| compound | space group | system | theory | surface sulfur vacancy formation energy [eV] |
|---|---|---|---|---|
| P4S10 | P-1 | - | r2SCAN+D4 | 0.22 |
| 1T-ZrS2 | - | element: S | r2SCAN+D4 | 3.60 |
| Hf4Lu2BaS12 | #12 | - | r2SCAN+rVV10 | 4.52 |